Computed values

According to r2SCAN+rVV10, Bi3LaSe6 (P21/m, #11) has a net magnetic moment μ of 0.00 μB per atom.
At the r2SCANh level, Ba2Cu2HfSe5 (C2/m, #12) shows a net magnetic moment μ of 0.00 μB per atom.